Computed values

crystal; symmetry; functional; remark; heat of formation [eV/atom]
As₂GaIn₃N₂; Cmm2; N12; -; 0.2
Rh₃Sc₂Ti; P4/mmm; PET-OMat-S (machine-learned potential); -; -0.9
Ti₂ZnZr; P4mm; r2SCAN; -; -0.1
H-phase AlNTi₂; -; r2SCAN+SOC; -; -1.3
Se2I; C2/m; r2SCAN+D3(BJ); -; -0.1
Cu₂GeS₂Te₂Zn; Fmm2; r2SCAN; -; -0.3
KRb3Cl4F4; Amm2; WC; doubtful: it includes the strain energy of another functional's geometry; -1.9
Al₃BN₄; R3m; HSE06; -; -1.2
S₃Se₅Sn₃Zr; P3m1; rSCAN; doubtful: it includes the strain energy of another functional's geometry; -0.7
BaAu2P2; P21/m; PET-OMat-S (machine-learned potential); -; -0.5
Li2AgAuTiS4; I222; PBEsol; -; -0.9
BaO₈SrW₂; I4̄; LDA; -; -3.0